Computed values

When NiSc [Pm-3m] (-1.5% biaxial strain in the (001) plane) is calculated with PBEsol, the mean Fermi velocity ⟨v_F⟩ is 6.147 10⁵ m/s and the average in-plane stress (tensile positive) is -3.139 GPa. When TaSbS₅ [No. 38] is calculated with PBEsol (remark: doubtful), the average DOS within approximately ±0.2 eV of the Fermi level is 0.203 states/eV per atom.